DFT results

ωB97M(2) with measured sublimation enthalpies predicts that the reaction Ru(cymene)(chd)(g) + 21 CH3OH(g) → Ru(s) + 21 HCHO(g) + 16 CH4(g) (chd: 1,3-cyclohexadiene, cymene: p-cymene) (remark: the same calculation in ωB97M-V missed its lab check) has a ΔH_298K for the reaction of 6.75 eV.
CCSD(T) with measured sublimation enthalpies predicts that the reaction 4 MoOCl3(g) + 4 CO(g) → Mo(s) + 3 MoCl4(g) + 4 CO2(g) has a ΔH_298K for the reaction of -2.39 eV.